lead metastannate in R$\bar{3}$, (11$\bar{2}$0) slab, 10.9 Å thick
functional: DFT (PBEsol)
surface energy: 0.70 J/m²

Sr$_2$Ga$_3$ in Cmcm, (001) slab, 8.6 Å thick
functional: r2SCAN+D3(BJ)
surface energy: 1.02 J/m²

CaPdGe in P2$_1$/c, (010) slab, 8.6 Å thick
functional: hybrid DFT (HSE06)
remark: doubtful: it includes the strain energy of another functional's geometry
surface energy: 1.08 J/m²

LaBiO$_2$Se in P2$_1$/m, (010) slab, 8.1 Å thick
functional: SevenNet-l3i5 (machine-learned potential)
surface energy: 0.51 J/m²

VRh in P4/mmm, (110) surface, 3.8 Å film
functional: hybrid DFT (HSE06)
remark: doubtful: it includes the strain energy of another functional's geometry
surface energy: 2.70 J/m²

HfWS$_4$ in P2$_1$, (001) slab, 11.7 Å thick
functional: DFT (r2SCAN)
remark: doubtful: it includes the strain energy of another functional's geometry
surface energy: 0.75 J/m²

Nb$_3$Al$_2$ in P4/mbm, (100) slab, 13.9 Å thick
functional: AM05
remark: doubtful: it includes the strain energy of another functional's geometry
surface energy: 2.74 J/m²

CaLaSi$_2$ in Cmcm, (001) slab, 13.1 Å thick
functional: MACE-MPA-0 (machine-learned potential)
surface energy: 0.96 J/m²

TaWCr$_2$ in Fm$\bar{3}$m, (110) slab, 8.6 Å thick
functional: hybrid DFT (HSE06)
remark: doubtful: it includes the strain energy of another functional's geometry
surface energy: 3.46 J/m²

Sc$_3$Rh$_4$Zn in R$\bar{3}$m, (10$\bar{1}$0) slab, 3.8 Å thick
functional: PET-OMat-S (machine-learned potential)
surface energy: 1.72 J/m²

CuAl$_2$Se$_3$I in Cm, (010) slab, 7.8 Å thick
functional: r2SCAN+D3(BJ)-ATM
surface energy: 0.58 J/m²

BaPd$_2$GeAs in I4/mmm, (100) slab, 8.8 Å thick
functional: PET-OMAD-S (machine-learned potential)
surface energy: 0.93 J/m²

Sc$_5$GeS$_4$ in I4/m, (001) slab, 10.4 Å thick
functional: r2SCAN+D3(BJ)-ATM
surface energy: 0.83 J/m²

ordered PbSe$_{0.5}$Te$_{0.5}$ in Pmmn, (100) slab, 4.4 Å thick
functional: DFT (PBEsol)
surface energy: 0.25 J/m²

ScZrRh$_2$ in Fm$\bar{3}$m, (110) slab, 9.1 Å thick
functional: HSEsol
remark: doubtful: it includes the strain energy of another functional's geometry
surface energy: 1.64 J/m²

ordered In$_{0.5}$Ga$_{0.5}$AlO$_3$ in C2/c, (001) slab, 10.4 Å thick
functional: hybrid DFT (HSE06)
surface energy: 1.06 J/m²